DFT results

Formula	Case	Functional	Remark	Result
pristine (100) surface of TiC	reaction Ru(tmm)(CO)3 → Ru(tmm)(CO)2* + CO* (Ru(tmm)(CO)3 = tricarbonyl(trimethylenemethane)ruthenium) at a full inhibitor layer of butanethiol (bound by BuSH → C4H9S* + H*; 2.5 per nm²), less one molecule per cell,, 1.21 nm² cell	r2SCAN+rVV10	-	shorter active Ru-C distance in the transition state 2.40 Å; TS Ru···C distance, longer reacting contact 2.41 Å; dTS(C–Ti), reacting atoms 2.20 Å
bare W-terminated (0001) WC	reaction Ru(tmm)(CO)3 → Ru(tmm)(CO)2* + CO* (Ru(tmm)(CO)3 = tricarbonyl(trimethylenemethane)ruthenium) at a full inhibitor layer of aniline (bound by aniline → C6H6N* + ½ H2; 3.4 per nm²), less one molecule per cell,, 0.88 nm² cell	r2SCAN+rVV10	a spectator ligand has slipped on or left its metal; the layer has a lower form	dTS(Ru–C), reacting atoms 2.73 Å; dTS(C–W), reacting atoms 2.18 Å